{"formula": "NH3-assisted hydrolysis of the In–P bond in the InP cluster model In(OH)2(H2O)-PH2 in aqueous solution", "case": "3 further explicit waters, etchant at 1 mol/L, hydrolysis", "xc": "r2SCAN-D4/SMD//B3LYP-D4", "remark": "this method missed its lab check; the change with temperature is unreliable; the metal has fewer neighbors than in many solids, so may react far more easily than its film; the metal may hold too few waters; ωB97M-V's barriers on metals are below measured ones", "lg(k/s⁻¹) per bond from Eyring theory at 80 °C and c(etchant) = 1 mol/L": -0.4}
{"formula": "aqueous Sn-O scission with the HF/H3O⁺ pair as the etchant (Sn(OH)F2-OSn(OH)3 cluster for SnO2)", "case": "3 further explicit waters, etchant at 1 mol/L, its parts already together, a path on which the metal first binds the new group", "xc": "PBE0-D3(BJ)/SMD//B3LYP-D4", "remark": "this method missed its lab check; the change with temperature is unreliable; the metal has fewer neighbors than in many solids, so may react far more easily than its film; the metal may hold too few waters; ωB97M-V's barriers on metals are below measured ones; forms with a further bridge, which can be much lower, were left out", "log10 of the per-bond transition state theory rate in s⁻¹ at 80 °C with 1 M preformed etchant complex": 1.7}
{"formula": "Ge-O bond breaking by F⁻(aq) in SiGe modeled as a GeH2(SiH3)-OH cluster", "case": "3 further explicit waters, etchant at 1 mol/L, associative path", "xc": "ωB97M-V/SMD//B3LYP-D4", "remark": "this method missed its lab check; rough, as its top isn't a saddle", "lg(k/s⁻¹) per bond from Eyring theory at 25 °C and c(etchant) = 1 mol/L": -2.4, "log10 of the bimolecular Eyring rate constant per bond (L mol⁻¹ s⁻¹, 25 °C, dilute limit)": -2.4}
{"formula": "OH⁻ attack on a Ge(SiH3)2F-SiH3 cluster representing SiGe with Ge–Si bond rupture in aqueous medium", "case": "3 further explicit waters, etchant at 1 mol/L, associative path", "xc": "ωB97M-V/C-PCM//B3LYP-D4", "remark": "this method missed its lab check; the change with temperature is unreliable; ωB97M-V's barriers for Ge and SiGe are far above those from measured etch rates", "lg(k/s⁻¹) per bond from Eyring theory at 80 °C and c(etchant) = 1 mol/L": -2.0}
{"formula": "the aqueous oxidation of the Si-C bond of Si(OSiH3)(OH)2-CH3 (a cluster model of a low-k organosilicate) by H2O2 with F⁻", "case": "3 further explicit waters, etchant at 1 mol/L, its parts already together, multistep oxidation", "xc": "ωB97M-V/C-PCM//B3LYP-D4", "remark": "this method missed its lab check; the change with temperature is unreliable", "log10 of the per-bond transition state theory rate in s⁻¹ at 80 °C with 1 M preformed etchant complex": -12.3}
{"formula": "aqueous cleavage of the Si-C bond of Si(OH)2F-CH2SiH3 (a cluster model of SiC or SiCO) by two HF molecules", "case": "3 further explicit waters, etchant at 1 mol/L, its parts already together, associative path", "xc": "LC-ωPBE-D3(BJ)/SMD//B3LYP-D4", "remark": "this method missed its lab check; the change with temperature is unreliable; B3LYP-D4 and ωB97M-V disagree, so the saddle may be misplaced", "log10 of the per-bond transition state theory rate in s⁻¹ at 80 °C with 1 M preformed etchant complex": -10.2}
{"formula": "aqueous cleavage of the Si-H bond of SiH2(CH3)-H (a cluster model of hydrogen-rich SiC or SiCO) by F⁻", "case": "3 further explicit waters, etchant at 1 mol/L, associative path", "xc": "PBE0-D3(BJ)/SMD//B3LYP-D4", "remark": "this method missed its lab check; the change with temperature is unreliable", "lg(k/s⁻¹) per bond from Eyring theory at 80 °C and c(etchant) = 1 mol/L": -3.5}
{"formula": "solution-phase oxidation by ClO⁻ of the Si–Si linkage in SiHF2–SiH3 (a cluster mimicking silicon, with water as solvent)", "case": "3 further explicit waters, etchant at 1 mol/L, multistep oxidation", "xc": "r2SCAN-D4/SMD//B3LYP-D4", "remark": "this method missed its lab check; the change with temperature is unreliable; another path, with a much lower barrier, may be taken instead; a deeper minimum may come first, from which it would be higher; rough, as its top isn't a saddle; only the oxidant's O transfer was searched, and its Cl transfer may be much faster", "lg(k/s⁻¹) per bond from Eyring theory at 80 °C and c(etchant) = 1 mol/L": 6.5}
{"formula": "the aqueous cleavage of the Si-Ge bond of SiH(OH)2-GeH3 (a cluster model of SiGe) by NH2O⁻", "case": "3 further explicit waters, etchant at 1 mol/L, associative path", "xc": "ωB97M-V/C-PCM//B3LYP-D4", "remark": "this method missed its lab check; the change with temperature is unreliable; ωB97M-V's barriers for Ge and SiGe are far above those from measured etch rates", "lg(k/s⁻¹) per bond from Eyring theory at 80 °C and c(etchant) = 1 mol/L": 6.5}
{"formula": "SiGe cluster model GeH(SiH3)2-H undergoing Ge-H oxidation by aqueous HO2⁻", "case": "3 further explicit waters, etchant at 1 mol/L, one-step oxidation", "xc": "r2SCAN-D4/SMD//B3LYP-D4", "remark": "this method missed its lab check; the change with temperature is unreliable; ωB97M-V's barriers for Ge and SiGe are far above those from measured etch rates", "lg(k/s⁻¹) per bond from Eyring theory at 80 °C and c(etchant) = 1 mol/L": -0.1}
{"formula": "the aqueous cleavage of the Si-O bond of Si(CH3)(OH)2-OSiH3 (a cluster model of a low-k organosilicate) by water", "case": "no further explicit waters, etchant at 1 mol/L, associative path", "xc": "DLPNO-CCSD(T)/CBS//B3LYP-D4 plus ωB97M-V/SMD solvation", "remark": "this method missed its lab check; the change with temperature is unreliable", "log₁₀(k_TST/s⁻¹) per bond (pure H₂O, 80 °C)": -11.6, "log₁₀(k_TST/s⁻¹) per bond (pure H₂O, 160 °C)": -8.0}
{"formula": "the aqueous cleavage of the Si-N bond of SiF3-NHSiH3 (a cluster model of silicon nitride) by acid hydrolysis with H3O⁺", "case": "no further explicit waters, etchant at 1 mol/L, associative path", "xc": "DLPNO-CCSD(T)/CBS//B3LYP-D4 plus ωB97M-V/SMD solvation", "remark": "this method missed its lab check; the change with temperature is unreliable; with so few waters the barrier may be far off; ωB97M-V's Si-N barriers are far below those from measured etch rates", "lg(k/s⁻¹) per bond from Eyring theory at 80 °C and c(etchant) = 1 mol/L": -0.6, "lg(k/s⁻¹) per bond from Eyring theory at 160 °C and c(etchant) = 1 mol/L": 1.4}
{"formula": "aqueous reaction in which Br2 oxidizes the germanium cluster model GeH(GeH3)2-H at its Ge–H bond", "case": "3 further explicit waters, etchant at 1 mol/L, one-step oxidation", "xc": "r2SCAN-D4/SMD//B3LYP-D4", "remark": "this method missed its lab check; the change with temperature is unreliable; rough, as its top isn't a saddle; ωB97M-V's barriers for Ge and SiGe are far above those from measured etch rates", "lg(k/s⁻¹) per bond from Eyring theory at 80 °C and c(etchant) = 1 mol/L": 5.6}
{"formula": "Si–N bond cleavage in Si(CH3)(OH)2-NHSiH3 (SiCN cluster model) by OH⁻ and N(CH3)4⁺ in aqueous solution", "case": "3 further explicit waters, etchant at 1 mol/L, its parts already together, associative path", "xc": "LC-ωPBE-D3(BJ)/SMD//B3LYP-D4", "remark": "this method missed its lab check; the change with temperature is unreliable; ωB97M-V's Si-N barriers are far below those from measured etch rates", "log10 of the per-bond transition state theory rate in s⁻¹ at 80 °C with 1 M preformed etchant complex": 1.3}
{"formula": "aqueous cleavage of the Si-O bond of Si(SiH3)3-OH (a cluster model of silicon) by F⁻", "case": "3 further explicit waters, etchant at 1 mol/L, associative path", "xc": "PBE0-D3(BJ)/SMD//B3LYP-D4", "remark": "this method missed its lab check; rough, as its top isn't a saddle", "lg(k/s⁻¹) per bond from Eyring theory at 25 °C and c(etchant) = 1 mol/L": -2.5}
{"formula": "aqueous cleavage of the Si-C bond of Si(OH)2F-CH2SiH3 (a cluster model of SiC or SiCO) by water (helped by NH3)", "case": "3 further explicit waters, etchant at 1 mol/L, associative path", "xc": "ωB97M-V/C-PCM//B3LYP-D4", "remark": "this method missed its lab check; the change with temperature is unreliable", "lg(k/s⁻¹) per bond from Eyring theory at 80 °C and c(etchant) = 1 mol/L": -8.0}
{"formula": "reaction in water in which H2O2, acting with HCl, oxidizes the Si–Ge bond of SiH(GeH3)2-GeH3 (a molecular model of SiGe)", "case": "3 further explicit waters, etchant at 1 mol/L, its parts already together, one-step oxidation", "xc": "ωB97M-V/C-PCM//B3LYP-D4", "remark": "this method missed its lab check; the change with temperature is unreliable; ωB97M-V's barriers for Ge and SiGe are far above those from measured etch rates", "log10 of the per-bond transition state theory rate in s⁻¹ at 80 °C with 1 M preformed etchant complex": -11.0}
{"formula": "Ti-O bond breaking by F⁻(aq) in TiO2 modeled as a Ti(OH)3-OTi(OH)3 cluster", "case": "3 further explicit waters, etchant at 1 mol/L, a path on which the metal first binds the new group", "xc": "ωB97M-V/C-PCM//B3LYP-D4", "remark": "this method missed its lab check; the change with temperature is unreliable; the metal has fewer neighbors than in many solids, so may react far more easily than its film; the metal may hold too few waters; ωB97M-V's barriers on metals are below measured ones; forms with a further bridge, which can be much lower, were left out", "lg(k/s⁻¹) per bond from Eyring theory at 80 °C and c(etchant) = 1 mol/L": 5.3}
{"formula": "the aqueous cleavage of the Si-B bond of SiH2(OH)-BH3⁻ (a cluster model of boron-doped silicon) by acid hydrolysis with H3O⁺", "case": "3 further explicit waters, etchant at 1 mol/L, direct path with no adduct", "xc": "DLPNO-CCSD(T)/CBS//B3LYP-D4 plus ωB97M-V/SMD solvation", "remark": "this method missed its lab check; the change with temperature is unreliable; probably too high, as the hydronium must stay beside the bond", "lg(k/s⁻¹) per bond from Eyring theory at 80 °C and c(etchant) = 1 mol/L": 1.5, "lg(k/s⁻¹) per bond from Eyring theory at 160 °C and c(etchant) = 1 mol/L": 2.0}
{"formula": "the aqueous cleavage of the Si-Si bond of Si(SiH3)3-SiH3 (a cluster model of silicon) by OH⁻ with N(CH3)4⁺", "case": "3 further explicit waters, etchant at 1 mol/L, its parts already together, associative path", "xc": "PBE0-D3(BJ)/SMD//B3LYP-D4", "remark": "this method missed its lab check; the change with temperature is unreliable", "log10 of the per-bond transition state theory rate in s⁻¹ at 80 °C with 1 M preformed etchant complex": 1.9}
{"formula": "the aqueous oxidation of the Ge-Ge bond of Ge(GeH3)2(OH)-GeH3 (a cluster model of germanium) by H2SO5", "case": "3 further explicit waters, etchant at 1 mol/L, its parts already together, one-step oxidation", "xc": "r2SCAN-D4/SMD//B3LYP-D4", "remark": "this method missed its lab check; the change with temperature is unreliable; B3LYP-D4 and ωB97M-V disagree, so the saddle may be misplaced; ωB97M-V's barriers for Ge and SiGe are far above those from measured etch rates", "log10 of the per-bond transition state theory rate in s⁻¹ at 80 °C with 1 M preformed etchant complex": 3.4, "log10 of the per-bond transition state theory rate in s⁻¹ at 130 °C with 1 M preformed etchant complex": 3.4}
{"formula": "the aqueous cleavage of the Si-N bond of Si(CH3)(OH)2-NHSiH3 (a cluster model of SiCN) by HF with H3PO4", "case": "3 further explicit waters, etchant at 1 mol/L, its parts already together, associative path", "xc": "ωB97M-V/C-PCM//B3LYP-D4", "remark": "this method missed its lab check; the change with temperature is unreliable; ωB97M-V's Si-N barriers are far below those from measured etch rates", "log10 of the per-bond transition state theory rate in s⁻¹ at 80 °C with 1 M preformed etchant complex": 5.9, "log10 of the per-bond transition state theory rate in s⁻¹ at 160 °C with 1 M preformed etchant complex": 5.1}
{"formula": "Ga-N bond breaking by F⁻(aq) in GaN modeled as a Ga(OH)F(H2O)-NHGa(OH)2(H2O) cluster", "case": "3 further explicit waters, etchant at 1 mol/L, a path on which the metal first binds the new group", "xc": "ωB97M-V/C-PCM//B3LYP-D4", "remark": "this method missed its lab check; the change with temperature is unreliable; the metal has fewer neighbors than in many solids, so may react far more easily than its film; the metal may hold too few waters; ωB97M-V's barriers on metals are below measured ones; forms with a further bridge, which can be much lower, were left out", "lg(k/s⁻¹) per bond from Eyring theory at 80 °C and c(etchant) = 1 mol/L": 7.0}
{"formula": "aqueous cleavage of the Si-H bond of Si(OH)-H on an edge of a ten-atom cage cut from silicon and capped with H, as on a (100) face (a cluster model of silicon) by HF2⁻ with NH4⁺", "case": "3 further explicit waters, etchant at 1 mol/L, its parts already together, direct path with no adduct", "xc": "r2SCAN-D4/SMD//B3LYP-D4", "remark": "this method missed its lab check; the change with temperature is unreliable", "log10 of the per-bond transition state theory rate in s⁻¹ at 80 °C with 1 M preformed etchant complex": -0.2}
{"formula": "cleavage of the Si–N bond in the cluster model Si(OSiH3)3–NHSiH3 of silicon oxynitride by two HF in water", "case": "3 further explicit waters, etchant at 1 mol/L, its parts already together, associative path", "xc": "LC-ωPBE-D3(BJ)/SMD//B3LYP-D4", "remark": "this method missed its lab check; the change with temperature is unreliable; ωB97M-V's Si-N barriers are far below those from measured etch rates", "log10 of the per-bond transition state theory rate in s⁻¹ at 80 °C with 1 M preformed etchant complex": 4.0}
{"formula": "wet-etch hydrolysis of the Si-N bond in the nitride cluster model Si(NHSiH3)2F-NHSiH3 of silicon nitride by water with acetic acid help", "case": "3 further explicit waters, etchant at 1 mol/L, associative path", "xc": "LC-ωPBE-D3(BJ)/SMD//B3LYP-D4", "remark": "this method missed its lab check; the change with temperature is unreliable; ωB97M-V's Si-N barriers are far below those from measured etch rates", "lg(k/s⁻¹) per bond from Eyring theory at 80 °C and c(etchant) = 1 mol/L": 4.7}
{"formula": "Si-Cl cleavage reaction between the HF2⁻ anion and halogen-etched silicon in aqueous media (cluster model: Si(SiH3)3-Cl)", "case": "2 further explicit waters, etchant at 1 mol/L, associative path", "xc": "DLPNO-CCSD(T)/CBS//B3LYP-D4 plus ωB97M-V/SMD solvation", "remark": "this method missed its lab check; the change with temperature is unreliable; rough, as its top isn't a saddle", "lg(k/s⁻¹) per bond from Eyring theory at 80 °C and c(etchant) = 1 mol/L": 8.3}
{"formula": "the aqueous cleavage of the Si-H bond of SiH(OH)2-H by OH⁻", "case": "3 further explicit waters, etchant at 1 mol/L, associative path", "xc": "PBE0-D3(BJ)/SMD//B3LYP-D4", "remark": "this method missed its lab check; the change with temperature is unreliable", "lg(k/s⁻¹) per bond from Eyring theory at 80 °C and c(etchant) = 1 mol/L": 5.1}
{"formula": "aqueous-phase reaction of two molecules of HF with the low-k SiCOH model cluster Si(OH)F2–CH3 that breaks the Si–C bond", "case": "3 further explicit waters, etchant at 1 mol/L, its parts already together, associative path", "xc": "DLPNO-CCSD(T)/CBS//B3LYP-D4 plus ωB97M-V/SMD solvation", "remark": "this method missed its lab check; the change with temperature is unreliable; B3LYP-D4 and ωB97M-V disagree, so the saddle may be misplaced", "log10 of the per-bond transition state theory rate in s⁻¹ at 80 °C with 1 M preformed etchant complex": -10.6}
{"formula": "Si–Si bond cleavage in the silicon cluster model SiH3-SiH3 by HF2⁻ in aqueous solution", "case": "6 further explicit waters, etchant at 1 mol/L, direct path with no adduct", "xc": "PBE0-D3(BJ)/SMD//B3LYP-D4", "remark": "this method missed its lab check; the change with temperature is unreliable", "lg(k/s⁻¹) per bond from Eyring theory at 80 °C and c(etchant) = 1 mol/L": -3.7}
{"formula": "the aqueous cleavage of the Si-Cl bond of Si(SiH3)3-Cl (a cluster model of silicon after a halogen's etch) by water (helped by F⁻)", "case": "3 further explicit waters, etchant at 1 mol/L, direct path with no adduct", "xc": "LC-ωPBE-D3(BJ)/SMD//B3LYP-D4", "remark": "this method missed its lab check; the change with temperature is unreliable; another of the molecules may react from a side branch more easily; rough, as its top isn't a saddle", "lg(k/s⁻¹) per bond from Eyring theory at 80 °C and c(etchant) = 1 mol/L": 5.3}
{"formula": "hydrolysis of the Al–N bond in the AlN cluster model Al(OH)F(H2O)-NHAl(OH)2(H2O) by H2O in aqueous solution", "case": "3 further explicit waters, in pure water, hydrolysis", "xc": "LC-ωPBE-D3(BJ)/SMD//B3LYP-D4", "remark": "this method missed its lab check; the change with temperature is unreliable; the metal has fewer neighbors than in many solids, so may react far more easily than its film; the metal may hold too few waters; ωB97M-V's barriers on metals are below measured ones; forms with a further bridge, which can be much lower, were left out", "log₁₀(k_TST/s⁻¹) per bond (pure H₂O, 80 °C)": 4.5, "log₁₀(k_TST/s⁻¹) per bond (pure H₂O, 160 °C)": 4.8}